DFT (r2SCAN) predicts that BaAg3F6 (Cmmm, #65) has a VB1–VB2 splitting in the spin channel of the VBM of 0.04 eV.